DFT results

B2 FeCo in Pm-3m | r²SCAN | vibrational free energy (50 K): 43 meV/atom | vibrational free energy (100 K): 42 meV/atom | vibrational free energy (200 K): 32 meV/atom | vibrational free energy (298 K): 11 meV/atom | vibrational free energy (600 K): -92 meV/atom | vibrational free energy (1000 K): -288 meV/atom
K$_{2}$NaGaAs$_{2}$ in Ibam | r²SCAN+rVV10 | rms displacement along one axis at 0 K (K): 0.067 Å | rms displacement along one axis at 0 K (Na): 0.068 Å | rms displacement along one axis at 0 K (Ga): 0.045 Å | rms displacement along one axis at 0 K (As): 0.046 Å
chalcopyrite MgSnP$_{2}$, 600 K | r²SCAN | cubic forces at classical thermal displacements percent of harmonic: 25 | four phonon percent of heat carrying phonons scattering: 15 | tunnelling percent of conductivity: 2
rhombohedral NdOF in R-3m, electrons | r²SCAN + SOC | highest power factor over relaxation time (300 K): 18 ×10¹⁰ W/(m K² s) | highest power factor over relaxation time (600 K): 32 ×10¹⁰ W/(m K² s) | highest power factor over relaxation time (900 K): 43 ×10¹⁰ W/(m K² s)
AgGaSiSe4 in I-4, at 600 K | r²SCAN+rVV10 | lattice thermal conductivity: 1.1 W/(m K) | isotopically pure lattice thermal conductivity: 1.1 W/(m K) | lattice thermal conductivity in 100 nm grains: 0.79 W/(m K) | lattice thermal diffusivity: 0.64 mm²/s | isochoric heat capacity: 1.68 MJ/(m³ K) | heat capacity weighted anharmonic linewidth percent of frequency: 4.6
majindeite (Mg$_{2}$Mo$_{3}$O$_{8}$), 300 K | r²SCAN+U | cubic forces at classical thermal displacements percent of harmonic: 12 | four phonon percent of heat carrying phonons scattering: 2 | tunnelling percent of conductivity: 2
K$_{2}$AuBi in Cmcm, hole carriers | r²SCAN + SOC (remark: The undoped crystal's own electrons and holes change the coefficient by 10 μV/K or more up to 10¹⁸ per cm³ at 900 K, and the second set's often at heavier doping and lower temperature too. Those values hang on the gap, and on giving electrons and holes the same relaxation time. r2SCAN usually makes a gap too narrow. HSE06 gives these bands a gap of 1.28 eV) | Seebeck coefficient at 600 K (doping 1e+18 per cm³): 724 μV/K | Seebeck coefficient at 600 K (doping 1e+19 per cm³): 526 μV/K | Seebeck coefficient at 600 K (doping 1e+20 per cm³): 330 μV/K | Seebeck coefficient at 600 K (doping 1e+21 per cm³): 146 μV/K
poitevinite (CuSO$_{4}$·H$_{2}$O) | r²SCAN and HSE06 | strongest infrared line: 3319 cm-1 | strongest infrared line's intensity: 1544 km/mol | total infrared intensity: 7668 km/mol | highest polar longitudinal frequency: 3491 cm-1
Mg$_{4}$MnSe$_{5}$ in Cm | r²SCAN+rVV10 and HSE06 | elastic constant (C46): 5.8 GPa
ZrVO$_{4}$ in C2/m, 600 K | r²SCAN+U | frequency below which heat is carried (50%): 68 cm-1 | frequency below which heat is carried (90%): 396 cm-1
aluminum phosphide in P4$_{2}$/mnm, 300 K | r²SCAN | frequency below which heat is carried in 100 nm grains (50%): 131 cm-1 | frequency below which heat is carried in 100 nm grains (90%): 277 cm-1
SrAg$_{2}$SnS$_{4}$ in I222 | r²SCAN + SOC (remark: The undoped crystal's own electrons and holes change the coefficient by 10 μV/K or more up to 10¹⁸ per cm³ at 600 K and up to 10¹⁹ at 900 K, and the second set's often at heavier doping and lower temperature too. Those values hang on the gap, and on giving electrons and holes the same relaxation time. r2SCAN usually makes a gap too narrow. HSE06 gives these bands a gap of 1.11 eV) | undoped Seebeck coefficient (300 K): -176 μV/K | undoped Seebeck coefficient (600 K): -89 μV/K | undoped Seebeck coefficient (900 K): -50 μV/K
Ca5VN5 in Pbcm | r²SCAN | rms displacement at 298 K (N, a): 0.084 Å | rms displacement at 298 K (N, b): 0.090 Å | rms displacement at 298 K (N, c): 0.089 Å
elpasolite cesium sodium lanthanum chloride, hole carriers | r²SCAN + SOC | Seebeck coefficient at 900 K (doping 1e+18 per cm³): 834 μV/K | Seebeck coefficient at 900 K (doping 1e+19 per cm³): 636 μV/K | Seebeck coefficient at 900 K (doping 1e+20 per cm³): 437 μV/K | Seebeck coefficient at 900 K (doping 1e+21 per cm³): 238 μV/K
β′-gadolinium molybdate | r²SCAN | rms displacement along one axis at 298 K (Gd): 0.085 Å | rms displacement along one axis at 298 K (Mo): 0.085 Å | rms displacement along one axis at 298 K (O): 0.132 Å
SrIrIn$_{2}$ in Cmcm, In 3d photoelectron line, reference: indium, in space group 139 | r²SCAN | binding energy from the Fermi level: 443.44 eV | binding energy shift: -0.46 eV | initial state part of the shift: -0.45 eV | screening part of the shift: -0.01 eV
NiPt2Se6 in C2/m | r²SCAN + SOC (remark: The undoped crystal's own electrons and holes change the coefficient by 10 μV/K or more up to 10²⁰ per cm³ at 300 K, up to 10²⁰ at 600 K and up to 10²¹ at 900 K, and the second set's often at heavier doping and lower temperature too. Those values, of which some even have their sign reversed, hang on the overlap, and on giving electrons and holes the same relaxation time. r2SCAN can close a real gap. HSE06 gives these bands a gap of 0.11 eV) | undoped Seebeck coefficient (best conducting, 300 K): -21 μV/K | undoped Seebeck coefficient (best conducting, 600 K): -24 μV/K | undoped Seebeck coefficient (best conducting, 900 K): -50 μV/K | undoped Seebeck coefficient (second, 300 K): -105 μV/K | undoped Seebeck coefficient (second, 600 K): -74 μV/K | undoped Seebeck coefficient (second, 900 K): -20 μV/K
K3Tl3SnO8 in R-3m | r²SCAN | vibrational free energy (50 K): 48 meV/atom | vibrational free energy (100 K): 45 meV/atom | vibrational free energy (200 K): 30 meV/atom | vibrational free energy (298 K): 7 meV/atom | vibrational free energy (600 K): -103 meV/atom | vibrational free energy (1000 K): -307 meV/atom
CuAu-ordered GaSb$_{0.5}$As$_{0.5}$ in P-4m2 | r²SCAN | rms displacement along one axis (Ga, 0 K): 4.4 pm | rms displacement along one axis (Ga, 300 K): 9.9 pm | rms displacement along one axis (As, 0 K): 4.1 pm | rms displacement along one axis (As, 300 K): 9.0 pm | rms displacement along one axis (Sb, 0 K): 3.7 pm | rms displacement along one axis (Sb, 300 K): 9.1 pm
Ba$_{3}$MoO$_{6}$ in P2$_{1}$/c | r²SCAN | static permittivity: 33.7
Zr2RuPdSb2 in I-42d | r²SCAN + SOC (remark: The undoped crystal's own electrons and holes change the coefficient by 10 μV/K or more up to 10¹⁹ per cm³ at 900 K, and the second set's often at heavier doping and lower temperature too. Those values hang on the gap, and on giving electrons and holes the same relaxation time. HSE06 gives these bands a gap of 1.14 eV) | undoped conductivity over relaxation time (a, 600 K): 0.0012 ×10¹⁸ per Ω m s | undoped conductivity over relaxation time (a, 900 K): 0.050 ×10¹⁸ per Ω m s | undoped conductivity over relaxation time (c, 600 K): 0.00080 ×10¹⁸ per Ω m s | undoped conductivity over relaxation time (c, 900 K): 0.030 ×10¹⁸ per Ω m s
Ag$_{2}$MgSnTe$_{4}$ in I-4, 300 K | r²SCAN+rVV10 | frequency below which heat is carried (50%): 16 cm-1 | frequency below which heat is carried (90%): 54 cm-1
stillwellite-type barium borophosphate, hole carriers | HSE06 + SOC | Seebeck coefficient at 600 K (doping 1e+18 per cm³): 695 μV/K | Seebeck coefficient at 600 K (doping 1e+19 per cm³): 497 μV/K | Seebeck coefficient at 600 K (doping 1e+20 per cm³): 300 μV/K | Seebeck coefficient at 600 K (doping 1e+21 per cm³): 108 μV/K
CsLaP$_{4}$O$_{12}$ in P2$_{1}$ | HSE06 | electronic permittivity: 2.37 | refractive index: 1.54 | birefringence: 0.006 | reflectance below the gap: 0.045 | electronic polarisability: 22.2 Å³ per formula unit